formula	case	theory	remark	result
α-cristobalite SiO2(101) with 4.9 single silanols per nm²	reaction Zr-O-H* + HfCl4 → Zr-O-HfCl3* + HCl (next cycle's ligand exchange; following O-H* + ZrCl4 → O-ZrCl3* + HCl and then O-ZrCl3* + H2O → O-ZrCl2(OH)* + HCl and then O-ZrCl2(OH)* + H2O → O-ZrCl(OH)2* + HCl and then O-ZrCl(OH)2* + H2O → O-Zr(OH)3* + HCl; the grafted Zr is bonded to one O and one OH of the surface), 1.63 nm² cell	transition-state theory on ωB97M-V//r2SCAN+rVV10	r2SCAN+rVV10 missed its lab check on barriers; a lower path may exist; the products lie above the transition state	log k (base 10, s⁻¹) referenced to the adsorbed state, T = 100 °C -4.3; log k (base 10, s⁻¹) referenced to the adsorbed state, T = 200 °C -0.6; log k (base 10, s⁻¹) referenced to the adsorbed state, T = 300 °C 1.8; log k (base 10, s⁻¹) referenced to the adsorbed state, T = 400 °C 3.4
clean germanium-terminated silicon (001) surface, 2×1	reaction Si2H6(g) → SiH3* + SiH3* (dissociative adsorption; the two halves go to neighbouring atoms of two dimers in one row) at whichever two nearby dimer atoms give the lowest path (bare Ge and bare Ge), 2.36 nm² slab cell	transition-state theory on HSE06-D3(BJ)//r2SCAN+rVV10	r2SCAN+rVV10 missed its lab check on barriers; a lower path may exist	log k (base 10, s⁻¹) referenced to the adsorbed state, T = 800 °C 7.5; log k (base 10, s⁻¹) referenced to the adsorbed state, T = 1000 °C 8.2
dimerized silicon (100)-(2×1) whose dimers each carry one hydrogen atom and one OH group, the latter always on the same side of the row	reaction O-H* + MgCp2 → O-Mg(C5H5)* + CpH (first ligand exchange), periodic cell with a 1.18 nm² cross section	transition-state theory on r2SCAN+rVV10	this method missed its lab check on barriers; a higher saddle may lie on the way	decadic logarithm of the unimolecular rate constant (s⁻¹) for reaction of the adsorbed complex at 100 °C 10.8; decadic logarithm of the unimolecular rate constant (s⁻¹) for reaction of the adsorbed complex at 200 °C 11.3; decadic logarithm of the unimolecular rate constant (s⁻¹) for reaction of the adsorbed complex at 300 °C 11.6; decadic logarithm of the unimolecular rate constant (s⁻¹) for reaction of the adsorbed complex at 400 °C 11.8